Calculated properties

Cs$_4$I$_{12}$PbSn$_3$ [Pm] was studied in PBE0 (remark: doubtful: it includes the strain energy of another functional's geometry), where its energy of mixing from CsPbI3 and CsSnI3 in the Pnma structure equals 0.151 meV/atom.
Within revPBE, Cs2SnPbI6 [Pmn21] (remark: doubtful: it includes the strain energy of another functional's geometry) is found to have an energy of mixing from CsPbI3 and CsSnI3 in the Pnma structure of 0.116 meV/atom.